{"formula": "cinnabar CdTe", "sg": "P3_121", "case": "Nb atom occupying a Cd lattice site, 1 in every 12 substituted", "experiment": "undoped CdTe (cubic, F-43m): band gap = 1.45 eV", "xc": "DFT (PBEsol)", "remark": "doubtful: the moment doesn't fit the electron count, so bands are partly filled on this k-mesh", "calculated widest gap in the density of states around EF [eV]": 0.309, "calculated electronic gap between occupied and empty levels [eV]": 0.000}
{"formula": "CaZrO3(10-11) slab", "sg": "R-3", "case": "slab thickness = 9.2 Å", "xc": "DFT (r2SCAN)", "surface formation energy [J/m^2]": 1.36}
{"formula": "Sr5CaZn6", "sg": "C2/m", "case": "Hf atom occupying a Sr lattice site (site 3 of 3), 1 in every 15 substituted", "xc": "hybrid DFT (HSE06)", "remark": "doubtful", "energy of substitution [eV]": 0.74}
{"formula": "YRh7", "sg": "Fm-3m", "xc": "optB88-vdW", "N(E) within ~0.4 eV of EF [states/eV per atom]": 1.058}